First-principles data

With PBE, we obtain for orthorhombic Co2FeWP2(100) surface (space group Pmn21) (t_film = 5.4 Å) (remark: doubtful: it includes the strain energy of another functional's geometry) a surface formation energy of 2.43 J/m^2.

With PBEsol, we obtain for beta-FeP4(001) surface (space group C2/c) (t_film = 13.7 Å) (remark: doubtful) a surface formation energy of 1.07 J/m^2.

With PBE, we obtain for half-Heusler SnAuY(110) surface (space group F-43m) (t_film = 9.4 Å) (remark: doubtful: it includes the strain energy of another functional's geometry) a surface formation energy of 1.21 J/m^2.

With PBE, we obtain for tetragonal WGeSi(100) surface (space group P4/nmm) (t_film = 9.8 Å) (remark: doubtful: it includes the strain energy of another functional's geometry) a surface formation energy of 2.21 J/m^2.

With PBEsol, we obtain for orthorhombic WNb(010) surface (space group Cmme) (t_film = 4.6 Å) (remark: doubtful: it includes the strain energy of another functional's geometry) a surface formation energy of 2.95 J/m^2.

With PBEsol, we obtain for the (100) surface of In2GaSb3 (space group Imm2) (9.0 Å film) a surface formation energy of 0.47 J/m^2.

With MACE-MPA-0 (machine-learned potential), we obtain for WZ InAs(11-20) surface (t_film = 12.9 Å) a surface formation energy of 0.43 J/m^2. Experimentally, InAs (F-43m) has a surface energy of 0.43 J/m² (single crystal, (110) face, indentation).

With PBEsol, we obtain for orthorhombic Ga3PAsSb(100) surface (space group Imm2) (t_film = 8.2 Å) (remark: doubtful: it includes the strain energy of another functional's geometry) a surface formation energy of 0.67 J/m^2.

Calculations on orthorhombic SnNi3(100) surface (space group Pmmn) (t_film = 6.3 Å) with r2SCAN yield a surface formation energy of 1.59 J/m^2.

Calculations on rock-salt RbH(110) surface (t_film = 4.2 Å) with MACE-MPA-0+D3(BJ) (machine-learned potential) yield a surface formation energy of 0.40 J/m^2.

Calculations on hexagonal CdTe(11-20) surface (t_film = 11.5 Å) with PBEsol yield a surface formation energy of 0.24 J/m^2.

With PBE, we obtain for trigonal Pb3SSeTe(11-20) surface (space group P3m1) (t_film = 6.6 Å) a surface formation energy of 0.38 J/m^2.

Calculations on trigonal GaScN2(11-20) surface (space group P3m1) (t_film = 6.7 Å) with PBEsol yield a surface formation energy of 1.45 J/m^2.

Calculations on tetragonal SnSiO4(100) surface (space group P-421m) (t_film = 8.9 Å) with PBE yield a surface formation energy of 0.89 J/m^2.

Calculations on orthorhombic Ni2SiGe(010) surface (space group Pmc21) (t_film = 17.0 Å) with PBEsol yield a surface formation energy of 2.26 J/m^2.

Calculations on the (100) surface of orthorhombic NiGe (space group Pnma) (5.3 Å film) with PBEsol yield a surface formation energy of 1.84 J/m^2.

With r2SCAN, we obtain for trigonal Sn3CGe2(11-20) surface (space group P3m1) (t_film = 4.1 Å) a surface formation energy of 0.52 J/m^2.

Calculations on Ag(001) surface (t_film = 16.0 Å) with LDA yield a surface formation energy of 1.29 J/m^2. In experiments on Ag (Fm-3m), the mean surface energy is 1.14 J/m².

Calculations on rhombohedral Al3Cu4(11-20) surface (space group R-3m) (t_film = 4.0 Å) with PBEsol yield a surface formation energy of 1.43 J/m^2.

With PBE, we obtain for the (010) surface of VPtNi (space group Imm2) (7.3 Å film) a surface formation energy of 2.68 J/m^2.

Calculations on tetragonal TlCu2S2(101) surface (space group I4/mmm) (t_film = 3.6 Å) with WC (remark: doubtful: it includes the strain energy of another functional's geometry) yield a surface formation energy of 0.40 J/m^2.

With PW91, we obtain for rhombohedral ZnMgTe2(11-20) surface (space group R3m) (t_film = 4.4 Å) (remark: doubtful: it includes the strain energy of another functional's geometry) a surface formation energy of 0.22 J/m^2.

With PBE, we obtain for fluorite-type LuH2(110) surface (space group Fm-3m) (t_film = 3.5 Å) a surface formation energy of 1.15 J/m^2.

Calculations on hexagonal MoP(11-20) surface (t_film = 4.8 Å) with PBEsol yield a surface formation energy of 2.55 J/m^2.

With SevenNet-l3i5+D3(BJ) (machine-learned potential), we obtain for β-Si3N4(0001) surface (t_film = 4.4 Å) a surface formation energy of 3.15 J/m^2. In experiments on Si3N4 (phase not stated), the mean surface energy is 1.8 J/m² (powder, clean, not oxidised).

Calculations on GaSb(110) surface (t_film = 10.8 Å) with r2SCAN yield a surface formation energy of 0.57 J/m^2.

With PET-OMAD-S (machine-learned potential), we obtain for body-centered cubic Sr(311) surface (t_film = 8.0 Å) a surface formation energy of 0.35 J/m^2.

Calculations on tetragonal Zn2MgS2Se(100) surface (space group I-4m2) (t_film = 8.0 Å) with PBE+D3(BJ) (remark: doubtful: it includes the strain energy of another functional's geometry) yield a surface formation energy of 0.71 J/m^2.

With LAK, we obtain for trigonal PtCs2C2(11-20) surface (space group P-3m1) (t_film = 11.5 Å) (remark: doubtful: it includes the strain energy of another functional's geometry) a surface formation energy of 0.32 J/m^2.

With r2SCAN, we obtain for the (100) surface of PtCu5 (space group C2/m) (20.9 Å film) a surface formation energy of 1.72 J/m^2.

With rSCAN, we obtain for the (001) surface plane of villiaumite (NaF) (t_film = 7.0 Å) (remark: doubtful: it includes the strain energy of another functional's geometry) a surface formation energy of 0.38 J/m^2.

With PW91, we obtain for tetragonal TeSe(110) surface (space group P4/mmm) (t_film = 8.6 Å) (remark: doubtful: it includes the strain energy of another functional's geometry) a surface formation energy of 0.13 J/m^2.